hexagonal Pd2Si (P-62m), free-standing 0.47 nm diameter [2-1-10] nanowire, 8 atoms per unit cell, composition Pd5Si3 by r²SCAN (remark: this method missed its lab check on elements' work functions; partly reconstructed from the ideal cut; magnetic here, unlike the bulk, perhaps spuriously) => WF 4.10 eV
gaseous YO(OH), name: hydroxooxoyttrium by ωB97M-V without VV10//ωB97X-D3(BJ) => electric dipole moment 6.63 D
CO on H-terminated Si(111), all top-layer Si dangling bonds capped by H, intact molecule, surface coverage 0.87 nm^-2 by r²SCAN+rVV10 => substrate deformation energy E_def,sub 0.00 eV, adsorbate contribution to the deformation energy 0.00 eV, adsorbate-slab interaction energy, excluding deformation energies -0.07 eV, non-local dispersion part of the adsorption energy -0.06 eV, zero-point vibrational energy difference upon adsorption 0.01 eV, highest harmonic ν̃ of the adsorbate 2190 1/cm
adsorbed layer of SiCl on Si-terminated Mo5Si3(110), supercell area of 1.01 nm² by RPBE//rev-vdW-DF2 (remark: not checked against measurements; at best metastable in rev-vdW-DF2) => average formation energy ΔE_form per adsorbed species at 9.9 adsorbates/nm², with gaseous SiH4, HCl and H2 as references -0.30 eV